{"formula": "GaAlN2", "sg": "P3m1", "case": "+1% biaxial strain in the (0001) plane, other dimensions held", "xc": "HSE06@PBE", "calculated Eg^dir [eV]": 4.055}
{"formula": "Ba2GaNbO6", "sg": "Pmm2", "xc": "WC", "calculated Eg^dir [eV]": 1.507}
{"formula": "WSSe", "case": "2D slab, +1.6% in-plane biaxial strain", "xc": "DFT-PBE", "calculated Eg^dir [eV]": 1.505}
{"formula": "trigonal MgB2F8", "sg": "P-3m1, No. 164", "xc": "DFT-HSE06", "calculated Eg^dir [eV]": 10.58}
{"formula": "monoclinic CuBiCl4", "sg": "C2/m, No. 12", "xc": "PBEsol0", "calculated Eg^dir [eV]": 2.863}
{"formula": "trigonal HfZrSn2S8", "sg": "P3m1, No. 156", "case": "(0001) biaxial strain, ε∥ = +1.6%, ε⊥ = 0", "xc": "HSE06@PBE", "calculated Eg^dir [eV]": 2.605}
{"formula": "Ti2N2O", "sg": "Cmc21", "case": "on the lattice of Ge2N2O", "xc": "B3LYP", "calculated Eg^dir [eV]": 3.518}
{"formula": "trigonal ScYAl2O6", "sg": "P-3m1, No. 164", "case": "(11-20) plane strained biaxially by +1.6%", "xc": "B3LYP", "calculated Eg^dir [eV]": 6.332}
{"formula": "orthorhombic Ca3CdO4", "sg": "Cmmm, No. 65", "case": "[100] axis strained uniaxially by -1.5%", "xc": "HSE06@PBE", "calculated Eg^dir [eV]": 4.545}
{"formula": "orthorhombic La2YAl3O9", "sg": "Cmmm, No. 65", "xc": "optB88-vdW", "calculated Eg^dir [eV]": 3.576}
{"formula": "tetragonal GeHfO4", "sg": "P-42_1m, No. 113", "xc": "GW (G0W0 from PBE)", "calculated Eg^dir [eV]": 4.309}
{"formula": "trigonal AlB2P2As", "sg": "P3m1, No. 156", "xc": "GW (G0W0 from PBE)", "calculated Eg^dir [eV]": 2.237}
{"formula": "monoclinic SnGe6SeTe6", "sg": "Cm, No. 8", "xc": "HSE06@PBE", "calculated Eg^dir [eV]": 0.605}
{"formula": "orthorhombic Pb2ZrSnO6", "sg": "Pmm2, No. 25", "case": "uniaxial strain ∥ [100]: +1.5%, transverse dimensions constant", "xc": "HSE06@PBE", "calculated Eg^dir [eV]": 3.881}
{"formula": "orthorhombic LiC", "sg": "Immm, No. 71", "case": "[001] axis strained uniaxially by +3%", "xc": "DFT-PBE", "calculated Eg^dir [eV]": 3.471}
{"formula": "cubic Y2O3", "sg": "Ia-3", "case": "-3% biaxial strain in the (001) plane, other dimensions held", "xc": "HSE06@PBE", "calculated Eg^dir [eV]": 6.055, "observed": "unstrained Y2O3 (cubic, Ia-3): band gap = 5.6 eV"}